ωB97M-V//PBE0-D3(BJ) run on the gas-phase reaction GaMe3 + H2S → GaMe2(SH) + CH4 (remark: not checked against measurements; the barrier from the reactants' complex may be much higher) finished: single-step enthalpy barrier at 298 K from separated reactants = 52.2 kJ mol⁻¹, single-step activation free energy from separated reactants at 298 K and 1 bar = 97 kJ mol⁻¹, single-step activation free energy from separated reactants at 500 K and 1 bar = 126 kJ mol⁻¹, single-step activation free energy from separated reactants at 700 K and 1 bar = 155 kJ mol⁻¹
r2SCAN+rVV10 run on Si(100)-(2×1) surface made up of H–Si–Si–NH2 dimers with all NH2 groups on one side of the row, band of the symmetric N-H stretch of weakly hydrogen-bonded NH2 bonded to Si (one mode per cell) at the reacting site after the step N-H* + MoO2Cl2 → N-MoO2Cl* + HCl, 1.2 nm² cell (remark: the product may have lower forms) finished: d_avg of the bonds involved in the stretching mode = 1.011 Å, Cartesian force constant of the bonded pair projected onto the bond axis = 42.2 eV/Å², length of the H···O hydrogen bond = 2.32 Å
rev-vdW-DF2 run on CH3NHCH2 adsorbed on Cu(111) (remark: this method missed its lab check) finished: ΔE_form with CH4, NH3 and H2 gases as the energy reference = 2.06 eV
rev-vdW-DF2 run on interstitial N inside the layer of free-standing monolayer WSi2N4 (remark: the same atoms are lower as another defect; an unsure charge correction; such values missed their lab check) finished: (1-/2-) charge transition level above the VBM = 2.62 eV, (1-/2-) charge transition level below the CBM = -0.55 eV, absolute (-1/-2) transition level (vacuum level = 0) = -2.72 eV
ωB97X-D3(BJ) run on product complex for the gas-phase ligand-exchange reaction NbCl5 + Zn(C2H5)2 → Nb(C2H5)Cl4 + Zn(C2H5)Cl, singlet finished: Nb-Cl bond length (bond that breaks during the reaction) = 2.55 Å, Mayer bond order of the reaction's scissile Nb–Cl bond = 0.66, Zn-C bond length (bond that breaks during the reaction) = 4.22 Å, Mayer bond order of the reaction's scissile Zn–C bond = 0.00, r_Nb–C (bond formed during the reaction) = 2.11 Å, niobium-carbon bond order from Mayer analysis for the bond that the reaction forms = 1.15
PBEsol on r2SCAN geometries run on SiC (P6_3mc), As_Si at the (0001) double Shockley stacking fault (2SSF) of type (6,2), 4H polytype, Zhdanov numbers counted towards the Si face, charge +1 (remark: not checked against measurements) finished: dopant segregation energy at the site closest to the fault plane, taken from the side of the polar fault with the lower dopant energy, negative values meaning segregation is favored = 0.090 eV, dopant segregation energy at the most favorable site near the fault, taken from the side of the polar fault with the lower dopant energy, negative values meaning segregation is favored = 0.027 eV
HSE06 on r2SCAN geometries run on amorphous InGaZnO4 of low density (5.24 g/cm³), O atom (bonded to 1 In, 1 Ga and 1 Zn; 3.18 Å from the defect) at interstitial H (charge -1; as a hydroxyl; nearest metals Zn at 2.4 Å, In at 2.6 Å, In at 3.0 Å, Ga at 3.2 Å and Ga at 3.2 Å) (remark: such values missed their lab check; a learned potential made the glass; metals trap two of the electrons, and in HSE06 such forms are almost never as stable as charge +1; includes a lasting rearrangement of the glass) finished: electric quadrupole coupling constant C_Q of the O-17 nucleus = 5.40 MHz
r2SCAN meta-GGA run on titanium nitride TiN (Fm-3m), in shear on (111) along [-1-12], other stresses relaxed (remark: past the first instability in r2SCAN) finished: shear-induced dilatation at 17.5% shear strain = 2.4 %, shear-induced dilatation at 21% shear strain = 3.5 %, shear-induced dilatation at 24.5% shear strain = 4.7 %, shear-induced dilatation at 28% shear strain = 6.0 %
PBEsol on r2SCAN geometries run on substitutional beryllium on an tungsten site in a-W2N, mean over sites (remark: not checked against measurements; a learned potential made the glass; some hops end in hardly any well; sites were chosen for an easy hop of the host's atom) finished: vacancy exchange barrier with a neighboring W vacancy = 0.90 eV
r2SCAN+rVV10//rev-vdW-DF2 run on an adlayer of CH3O on Rh(211), 1.07 nm² cell (remark: the surface itself rearranges; may be far too high, as forms that rebuild the surface were set aside; the slab's lower magnetic state isn't used) finished: coverage-dependent average formation energy per adsorbate, θ = 14.1 nm⁻², relative to CH4, H2O and H2 in the gas phase = 1.76 eV
scalar-relativistic r2SCAN run on an isolated pair of neutral Kr and Mo atoms, lowest electronic state found, spin-unrestricted finished: ⟨S**2⟩ at r = 2.2 Å = 12, ⟨S**2⟩ at r = 2.4 Å = 12, ⟨S**2⟩ at r = 2.6 Å = 12, ⟨S**2⟩ at r = 2.8 Å = 12, ⟨S**2⟩ at r = 3 Å = 12, ⟨S**2⟩ at r = 3.25 Å = 12
ωB97X-D3(BJ) run on gaseous WO2Et2, name: diethyldioxotungsten finished: distance from the tungsten centre to a ligand oxygen atom = 1.701 Å, distance from the tungsten centre to a ligand carbon atom = 2.108 Å, C–W–C angle = 111 degrees, smallest carbon–tungsten–oxygen angle = 108 degrees, θ_max(C–W–O) = 110 degrees, O–W–O angle = 111 degrees
ωB97M-V//r2SCAN+rVV10 run on amorphous Al2O3 with 7.2 OH/nm², reaction O-H* + Ta(NMe2)5 → O-Ta(NMe2)4* + HNMe2 (Ta(NMe2)5 = pentakis(dimethylamido)tantalum), 1.11 nm² cell (remark: not checked against measurements; one patch of a glass that a learned potential made; other bonds change too; the slab has a lower form) finished: energy change of reaction from isolated reactants to adsorbed products = -2.45 eV, reaction energy from the separated reactants to the separated products = -1.48 eV, desorption energy of the gaseous by-product = 0.97 eV
transition-state theory on r2SCAN+rVV10 run on amorphous GeS2, reaction S-S + HF → S-F + H-S of one molecule with one S-S bond, at one 2.06 Å bond picked for a low transition state, with the attacked S bonded to 2 S, and the leaving S to 1 S and 1 Ge at an angle of 96° to the bond (remark: not checked against measurements; a learned potential made the glass; other bonds change too; no tunnelling or back reaction) finished: log₁₀(k0/s⁻¹) at 900 °C, with the zero-point term absorbed into the prefactor k0 = 11.6
PBE0-D3(BJ) run on gaseous [Al(nPr)3]2 finished: smallest Al-C interatomic distance, central atom to ligand = 1.977 Å, d_max(Al-C), center to ligand = 2.174 Å, q(Al) of the central atom, IAO = 0.99 e, QTAIM atomic charge q(Al) at the central atom = 2.33 e, spacing between the two central atoms = 2.548 Å
transition-state theory on rev-vdW-DF2//r2SCAN+rVV10 run on amorphous SiO2 with 4.1 OH/nm², reaction O-H* + Ru(EtCp)2 → O-Ru(EtCp)* + EtCpH (Ru(EtCp)2 = bis(ethylcyclopentadienyl)ruthenium) at a full inhibitor layer of 2,2,6,6-tetramethyl-3,5-heptanedione (enol) (bound by Hthd + OH* → C11H19O2* + H2O; 1.4 per nm²), less one molecule per cell,, 1.45 nm² cell, gas at 10 Pa (remark: not checked against measurements; one patch of a glass that a learned potential made; the product can fall back, so it assumes a further step that takes 1 s; the slab has a lower form; with estimated vibrations) finished: log10 of the net rate per site in s⁻¹ at 150 °C, ignoring competing reactions = -11.6, log10 of the net rate per site in s⁻¹ at 250 °C, ignoring competing reactions = -12.1, log10 of the net rate per site in s⁻¹ at 350 °C, ignoring competing reactions = -12.4
r2SCAN meta-GGA run on amorphous oxide with a metal composition of In:Ga:Zn = 3:1:1, In atom (bonded to 6 O; 3.12 Å from the defect) at interstitial H (charge -1; as a hydroxyl; nearest metals In at 2.7 Å, In at 2.8 Å, In at 2.9 Å, In at 3.0 Å and Zn at 3.1 Å) (remark: such values missed their lab check, which had only other elements; a learned potential made the glass; metals trap two of the electrons, and in HSE06 such forms are almost never as stable as charge +1; includes a lasting rearrangement of the glass) finished: nuclear quadrupole interaction constant C_Q(¹¹⁵In) = 199 MHz, EFG tensor asymmetry = 0.71
ωB97X-D3(BJ) run on gaseous NH2SiH2NHSiH2OH finished: dipole moment = 3.02 D
r2SCAN meta-GGA run on Si-substituted InGaZnO4 (R3m, 11.1% of the Zn sublattice, 1.4×10²¹ cm⁻³), crystal with Ga and Zn in separate layers, periodic array of neutral dopants, at the undoped r2SCAN lattice, no spin-orbit coupling (remark: not checked against measurements) finished: electron Fermi energy (EF − Ec) from the unperturbed host band structure at the same carrier concentration = 1.875 eV, g(EF) of the undoped host in the rigid-band model at equal electron concentration = 3.1e+21 per eV per cm³
r2SCAN meta-GGA run on Si substituting for Rh at the Σ3 (112)[1-10] symmetric tilt grain boundary in CsCl-type RhAl, one solute atom per 0.87 nm² (remark: not checked against measurements) finished: solute-induced change in the work of separation per solute atom in the Rice-Wang model, lowest-energy site on either fracture surface (negative = embrittling) = -2.39 eV, change in work of separation per unit area (solute at its most stable site on either fracture surface) = -0.44 J m⁻², free-surface segregation energy ΔE_seg^FS in RhAl, relative to the solute on a substitutional bulk site, for the most stable site on either fracture surface (negative = segregation favored) = -3.71 eV
HSE06 hybrid DFT run on Zr on W's site beside an adatom of H in free-standing monolayer 2H-WSe2 (remark: the same atoms are lower as another defect; a lower bound, as the guest's own compounds aren't counted; not checked against measurements) finished: E^f[X⁰] in the W-rich limit, with μ(Zr) from hcp Zr and μ(H) from H2(g) = -0.56 eV, E^f[X⁰] in the Se-rich limit, with μ(Zr) from hcp Zr and μ(H) from H2(g) = -2.50 eV
HSE06 hybrid DFT run on H interstitial in amorphous In-Ga-O (In:Ga = 3:1), mean over 3 sites with 1 In + 1 Ga around the hydroxyl's O, Fermi level at the conduction band minimum, against ½H2 (remark: a learned potential made the glass; not checked against measurements) finished: defect formation energy E^f[X^q] for q = +1 = -0.99 eV
r2SCAN meta-GGA run on anatase TiO2, defect pair of a F-on-O substitution and the H interstitial, charge +2, atom: Ti with 5 O at 1.87 to 1.94 Å and 1 F at 2.22 Å, 2.2 Å from the defect finished: net Bader charge on Ti in the ground state = 2.33 e, defect-induced change in the Bader charge on titanium = 0.00 e
r2SCAN+rVV10 run on polar orthorhombic (Pca21) Hf0.5Zr0.5O2 with Y on 3.12% of the cation sites, Ga on 3.12% of the cation sites and compensating vacancies on 1.56% of the O sites, stress-free, one quasi-random Hf15Zr15YGaO63 cell (remark: not checked against measurements) finished: ε∞ (mean) = 4.83